Calculated properties

ZnInGaO4 [R3m] by r2SCAN → ρ 6.40 g/cm3, energy relative to competing phases 22 meV/atom, cohesion energy 4.46 eV per atom [observed: ZnInGaO4 (R-3m): density 6.1 g/cm³ (single crystal, epitaxial film, X-ray reflectivity)]
CSnY2 [P6_3/mmc] by r2SCAN+rVV10 → volume 22.3 Å³/atom
ReTa3Tc2 [P4/mmm] by r2SCAN → ΔHf -0.56 eV per atom
Au5Ga4Sb3 [R-3m] by PBEsol → ρ 10.68 g/cm3, electronic density of states at the Fermi level N(EF) 0.36 per eV per atom
BeHPSr [P4/nmm], temperature: 300 by PET-OMat, anharmonic (SCPH), on a structure that the potential relaxed and DFT didn't → minimum static SCPH frequency in the supercell at 300 K with a machine-learning interatomic potential 60 cm-1, lowest static phonon frequency among unit-cell-doubling modes at 300 K from SCPH using a machine-learning interatomic potential 60 cm-1, degree of anharmonicity σ at 300 K from SCPH with a machine-learning potential 0.30, vibrational contribution to the free energy at 300 K by SCPH with a machine-learned force field (MLFF) 47.0 meV/atom, lowest temperature of dynamical stability from SCPH with an MLIP 0.0 K
Cl3GeLi [R-3], gap: HSE06, wavelength: 589, thickness: 500 by r2SCAN with independent particles and HSE06's gap, at 589 nm → refractive index at 589 nm (for photon energies below the direct gap) 1.84, optical birefringence at λ = 589 nm (provided ħω is below the direct bandgap) 0.029
Li8O6Zr [R-3] by r2SCAN → ρ 3.04 g/cm3, energy relative to competing phases -2 meV/atom, cohesion energy 4.74 eV per atom [observed: density 2.99 g/cm³]
Sr4NiPdAg2 [P-6m2] by r2SCAN → volume 34.1 Å³/atom
Br2Se [Pbcn] by r2SCAN+rVV10 → ΔHf -0.07 eV per atom
Te2TiZr [P-6m2] by r2SCAN+rVV10 → net magnetic moment μ 0.00 μ_B/atom
Ca2O7V2 [C2/m] by HSE06, on the structure from r2SCAN → optical dielectric constant ε∞ calculated with HSE06 3.30
HgPbP14 [Pnma] by r2SCAN → ΔHf -0.06 eV per atom
AgO3Tc [Pm-3m] by r2SCAN → lowest principal plasma energy 3.98 eV, flat-surface solar absorptance 53 %, VLT of a 20 nm film 40 %
AlBiO6Te [P6_322] by a calculation of effective masses (r2SCAN on HSE06's structure, without spin-orbit coupling) → depth of the highest opposite-spin valence state below the valence band maximum 0.00 eV
B2Si2Y [I4/mmm] by r2SCAN → ΔHf 0.04 eV per atom
NaAlS2 [Pna21] by r2SCAN+rVV10 → computed energy band gap 4.36 eV
HPZr [F-43m] by r2SCAN → volume 13.0 Å³/atom
AgAlGeTe4 [I-4] by r2SCAN+rVV10 → net magnetic moment μ 0.00 μ_B/atom
InPb3 [R-3m] by PBEsol → ωln 5.2 meV, clean-limit London penetration depth 33 nm, superconducting coherence length in the clean limit 163 nm, superconducting gap variation over the Fermi surface 30 %, λep⟨(ħω)²⟩ 44 meV²
F12K2OZr3 [R-3m] by r2SCAN, of the electrons alone, at long wavelengths → optical refractive index 1.578, birefringence magnitude 0.030
AsF21Hf4Rb8 [P3m1] by r2SCAN (remark: without LO-TO splitting) → highest phonon wavenumber at q = 0 (without LO–TO splitting) 586 cm-1
B3HSc2 [R-3m] by r2SCAN → ΔHf -0.83 eV per atom
BiH2Hf2 [P-3m1] by rev-vdW-DF2 → ρ 12.34 g/cm3, energy relative to competing phases 169 meV/atom, electronic density of states at the Fermi level N(EF) 0.59 per eV per atom
CaLuSe2 [I4_1/amd] by r2SCAN, for the best-conducting or the mean polarisation → Epl of the lowest plasmon mode (best-conducting or average polarization) 1.92 eV
AlBiO6W [P312] by HSE06 (remark: without LO-TO splitting) → highest phonon wavenumber at q = 0 (without LO–TO splitting) 833 cm-1
CaCl2CsI [Cmcm], carriers: both by HSE06 with spin-orbit coupling where it matters → conduction-band effective mass 0.63 mₑ
HfZr3 [Pm-3m] by PBEsol → ωln 11.4 meV, clean-limit London penetration depth 45 nm, superconducting coherence length in the clean limit 25 nm, superconducting gap variation over the Fermi surface 10 %, λep⟨(ħω)²⟩ 214 meV²
KMgP [P4/nmm] by HSE06 → net magnetic moment μ 0.00 μ_B/atom
BeCH4Br2 [Ama2] by r2SCAN+D3 → computed energy band gap 6.11 eV
Pt2ZrSe6 [P-3m1] by HSE06 → computed energy band gap 0.49 eV
AlH4Li [P2_1/c] by HSE06 → computed minimum direct band gap 5.46 eV
Ba2AlSbO6 [Fm-3m] by r2SCAN → mh* along the heaviest direction 1.81 mₑ, splitting between the top two valence bands at the VBM 0.00 eV, smallest vertical gap to the next band up among states near the conduction band edge 3.45 eV, smallest energy separation to the next band among states near the valence band maximum 0.00 eV